- hexafluoroacetylacetone (enol) adsorbed on fluorinated bixbyite Y2O3(111), with 3.1 bridging F per nm², coverage 0.52 per nm², intact: r2SCAN+rVV10 (remark: at best metastable, as a reacted form is lower in r2SCAN+rVV10) shortest C-Y bond length between adsorbate and surface 2.71 Å, shortest F-Y bond length between adsorbate and surface 2.49 Å, shortest O-Y bond length between adsorbate and surface 2.42 Å, shortest C-O bond length between adsorbate and surface 1.41 Å, largest change in C-C bond length on adsorption 0.147 Å, largest change in carbon-oxygen bond length on adsorption 0.109 Å
- amorphous multicomponent oxide with In, Ga and Zn cations in a mole ratio of 2:1:3, O atom (bonded to 1 In and 2 Zn at 1.83 to 2.08 Å), defect-free, quenched sample 7: HSE06 on r2SCAN geometries (remark: such values missed their lab check; a learned potential made the glass) ¹⁷O NMR quadrupolar coupling parameter C_Q 4.53 MHz
- monoclinic HfO2 (space group P21/c), Al on Hf's site next to interstitial Cu, charge +3, spin 1/2, about C1 symmetry, nucleus: O with 1 Cu at 1.80 Å, 1 Al at 2.18 Å and 2 Hf at 2.23 to 2.36 Å, 2.61 Å from the atom with the most spin: HSE06 principal component of A(¹⁷O) with the smallest absolute value 0.41 MHz, ¹⁷O principal hyperfine coupling constant (middle by magnitude) 1.29 MHz, principal component of A(¹⁷O) with the largest absolute value -14.0 MHz, core-polarization contribution to the ¹⁷O isotropic hyperfine coupling constant 4.23 MHz
- Ti impurity at the Σ19 (331)/[1-10] symmetric tilt boundary of fcc Cu, substituting for Cu, 0.9 solute atoms per nm²: PBEsol + Landauer transport (remark: the same calculation in r2SCAN missed its lab check on pure metals' clean boundaries; may not be converged) excess specific resistance relative to the clean boundary 0.136 fΩ m², specific resistance 0.388 fΩ m², R̄ 31.0 %, Landauer conductance divided by cross-sectional area 0.7984 ×10¹⁵ S/m²
- a-GeS$_2$, reaction Ge-S + H2S → Ge-SH + H-S of one molecule with one Ge-S bond, at one 2.42 Å bond picked for a low product, with the attacked Ge bonded to 2 S, and the leaving S to 2 Ge at an angle of 89° to the bond, at the transition state: r2SCAN+rVV10 (remark: a learned potential made the glass; leaves out any barrier to the bond's final parting) q$_{Bader}$(attacked Ge) 0.88 e, leaving S Bader charge -0.65 e, Bader charge of the sulfur from the molecule -0.29 e, Bader charge on the transferred H atom 0.23 e
- clean amorphous InGaZnO$_4$ surface, etch step (*Br)(*O)2ZnBr → the surface without it + ZnBr2(g) (ZnBr2 leaving; once the site has reacted with 2 HBr), at the Zn that starts bonded to O at 1.92, O at 2.03, Br at 2.33 and Br at 2.63 Å, whose 1.92 Å bond breaks, whose 2.03 Å bond breaks, 1.16 nm² cell: r2SCAN+rVV10 (remark: not checked against measurements; one patch of a glass that a learned potential made; other bonds change too) reaction energy to separated products 2.26 eV, desorption energy of the gas-phase product 1.64 eV
- In3AlAs4 (space group P-43m), interstitial Pt, an ordered alloy: HSE06 (remark: a lower state may be missing; this method missed its lab check on levels) spectral width of the emission at room temperature (e⁻ capture, initial q = +1) 0.29 eV
- hexagonal ZnO (zinc oxide) (space group P6$_3$mc), wurtzite structure, under a constant hydrostatic pressure of 4 GPa, in tension along [0001], other stresses relaxed, stress and strain counted from the hydrostatic state: RPBE true stress at 15% tensile strain 23.1 GPa, true stress at 15.9% tensile strain 23.4 GPa, true stress at 16.2% tensile strain 23.4 GPa, true stress at 16.9% tensile strain 23.0 GPa, true stress at 17.5% tensile strain 22.1 GPa
- SiC (space group P63mc), Si on C's site at the Si core of the basal 30° Shockley partial, 4H polytype, Burgers vector 1/3⟨1-100⟩, line along ⟨11-20⟩, glide plane (0001), core structure: glide set, with its core atoms paired along the line, one defect per 12.3 Å of line: r²SCAN nearest-neighbour distance of Si in the bulk, charge state 0 2.15 Å, Lowdin charge of Si, bulk defect in charge state 0 -0.21 e, V$_{rel}$ in bulk (charge state 0) 15.7 Å³
- rs-GaN with 25 cation% Zn and 25 cation% Sn, stress-free, one quasi-random Ga24Zn12Sn12N48 cell: r2SCAN+rVV10 ECN of N 5.5, d$_{mean}$(N), bond length 2.149 Å
- α-cristobalite SiO2(101) with 4.9 single silanols per nm², etch step (*O)SiF3 + HCl(g) + NH3(g) → *OH + NH3(g) + SiClF3(g) (HCl breaking the last Si-O back bond, with NH3 as the proton's relay; once the site has reacted with 2 HF), 1.63 nm² cell: RPBE//r2SCAN+rVV10 (remark: r2SCAN+rVV10 missed its lab check on barriers; a higher saddle may lie on the way; the saddle covers only a later part of the step; the saddle covers only part of the step) energy barrier for the back reaction from the adsorbed product complex 0.82 eV
- amorphous multicomponent oxide with In, Ga and Zn cations in a mole ratio of 3:2:1, O atom (bonded to 1 In and 2 Ga; 3.83 Å from the defect) at interstitial H (charge +1; as a hydroxyl; nearest metals Zn at 2.4 Å, In at 2.6 Å, Zn at 2.8 Å, Ga at 3.2 Å and Ga at 3.4 Å): HSE06 on r2SCAN geometries (remark: such values missed their lab check; a learned potential made the glass; the sign means little, as η is near 1) ¹⁷O NMR quadrupolar coupling parameter C_Q 4.33 MHz
- zircon-type HfSiO$_4$, Mn$_{\mathrm{Hf}}$, charge 0, spin 3/2, about C2v symmetry, nucleus: Si with 4 O at 1.60 to 1.64 Å, 2.66 Å from the atom with the most spin: HSE06 ∫(ρ↑ − ρ↓) dV over the atom's Voronoi cell 0.004 electrons, s contribution to the site's PAW-sphere spin magnetisation 0.002 electrons, site-projected net spin of p character (PAW sphere) 0.002 electrons, integrated d spin density inside the atomic PAW sphere 0.001 electrons
- C (space group Fd-3m), B on C's site next to O on C's site, charge -2, spin 1/2, about C1 symmetry, nucleus: C with 3 C at 1.47 to 1.49 Å, with the most spin: HSE06 smallest-magnitude principal component of the carbon-13 HFC tensor 119 MHz, intermediate-magnitude principal value of the ¹³C hyperfine tensor 119 MHz, principal ¹³C hyperfine coupling constant of largest magnitude 324 MHz, core spin-polarisation contribution to the ¹³C Fermi contact term -81.2 MHz
- ordered Hf$_{0.5}$Zr$_{0.5}$O$_2$ (space group Pc), (Al$_{\mathrm{Hf}}$–Y$_{\mathrm{Hf}}$) defect complex, polar orthorhombic phase, Hf and Zr in alternate (001) planes, charge -1, spin 1/2, about C1 symmetry: HSE06 (remark: this charge is never the stable one) N↑ − N↓ summed over all Al atoms -0.01 electrons, N↑ − N↓ summed over all Hf atoms 0.00 electrons, N↑ − N↓ summed over all O atoms 1.02 electrons, N↑ − N↓ summed over all Y atoms 0.00 electrons, N↑ − N↓ summed over all Zr atoms -0.01 electrons
- coherent, periodic (001) multilayer of perovskite-phase SrTiO$_3$ and SrZrO$_3$, 2 and 2 cation planes in turn, stress-free, space group Pmc21, pseudocubic axes a ≤ b: PBEsol on r2SCAN+rVV10 geometries (remark: not checked against measurements) mean Born effective charge Z*$_{aa}$ of Zr 6.01 e, bb component of the Born effective charge tensor averaged over Zr sites 6.01 e, average Born effective charge of Zr along the c axis 6.46 e, mean Born effective charge Z*$_{aa}$ of O -2.80 e, bb component of the Born effective charge tensor averaged over O sites -2.80 e, average Born effective charge of O along the c axis -2.92 e
- amorphous multicomponent oxide with In, Ga and Zn cations in a mole ratio of 3:1:1, O atom (bonded to 4 In; 3.83 Å from the defect) at an O vacancy holding one H (charge +1; as H on metal; the missing O was bonded to 3 In and 1 Zn; nearest metals In at 2.1 Å, In at 2.2 Å, Zn at 2.2 Å, In at 2.4 Å and Ga at 2.9 Å): r²SCAN (remark: such values missed their lab check; a learned potential made the glass) ¹⁷O NMR quadrupolar coupling parameter C_Q 1.34 MHz, EFG tensor asymmetry 0.78
- reaction Ru(EtCp)(dmpd)* → Ru(CH3C(CH)CHC(CH2)CH3)(EtCp)* + H* on Ru(0001) precovered with 7.5 CO per nm², 1.59 nm² cell, dmpd: 2,4-dimethylpentadienyl: harmonic transition-state theory on RPBE//rev-vdW-DF2 (remark: may be too fast, as any rise to the separated fragments isn't counted; the reactant is unbound in this method, so this means little) log10 k$_{fwd}$ (s⁻¹) at 200 °C 7.3, log10 k$_{fwd}$ (s⁻¹) at 300 °C 8.3, log10 k$_{fwd}$ (s⁻¹) at 400 °C 9.1
- clean (0001) surface of cobalt, Cl atom (bonded to Mo, and to 2 Co of the surface; one of 2 alike) of intact adsorbed MoOCl4, coverage 1.19 per nm²: r2SCAN+rVV10 (remark: at best metastable, as a reacted form is lower) interatomic distance between bonded Cl and Mo atoms 2.50 Å, minimum Cl–Co bond distance to the substrate 2.42 Å, longest Cl–Co bond length to the surface 2.47 Å, vertical offset Δz from the highest non-H atom of the pre-adsorption surface 2.2 Å
- a-ZrSiO$_4$, one Ar atom, at one cell's bottleneck, in a ring of 5 Zr, 4 Si and 9 O atoms, centred 1.83 Å from the nearest atom of the undisturbed glass, closest contact Ar to O 2.57 Å, at the transition state: r2SCAN+rVV10 (remark: a learned potential made the glass; bonds of the glass change) Bader charge on Ar -0.01 e, displacement of the most displaced atom of the amorphous host 1.34 Å, host strain energy 1.00 eV
- TiO$_2$(001) (anatase, hydroxylated, terminal OH at 4.7 nm⁻²), Cl atom (bonded to Al; accepting an H bond from O; one of 3 alike) of intact adsorbed AlCl3, coverage 0.78 per nm²: PBEsol ΔSCF on r2SCAN+rVV10 geometries (remark: not checked against measurements; the real surface's full reconstruction is left out) Cl 2p3/2 core-electron binding energy shift (ΔCEBE) relative to Cl bound to Al in an isolated AlCl$_3$ molecule -2.05 eV
- monoclinic BiSbTe$_3$ (space group P2/m), Si$_{\mathrm{Sb}}$, an ordered alloy, in the growth that favours it most, with chemical potentials relative to the elements of -0.42 eV for Si and -0.33 eV for Sb: r2SCAN+rVV10 with HSE06 band edges (remark: an unsure finite-size correction; not checked against measurements) formation energy at the VBM for charge state +1 1.00 eV, formation energy at the VBM for charge state -1 1.21 eV, defect formation enthalpy with the Fermi energy at midgap 0.90 eV
- dissociation of surface-bound cyclo[C(CHCH$_3$)CHCHCHCH] into cyclo[C(CHCH$_2$)CHCHCHCH]* and H* on Ni$_2$Al$_3$(10-11) terminated by Al: r2SCAN+rVV10//rev-vdW-DF2 (remark: the same calculation in rev-vdW-DF2 missed its lab check) activation energy from the adsorbed reactant 1.41 eV, transition-state energy relative to the gas-phase reactant -1.67 eV
- unsupported (110) thin film of fluorite-structured CeO$_2$ (Fm-3m) with 8 cation layers, with 2 NH3 taken up on each face per 42 Å² cell: one-shot HSE06 on r2SCAN+rVV10 orbitals and geometries (remark: not checked against measurements; sensitive to the arrangement of H; one-shot gaps come out too wide in this compound; the k-mesh can miss a band edge) average electron affinity (EA) of the top and bottom surfaces 0.54 eV, calculated bandgap energy (counting any surface states) 4.24 eV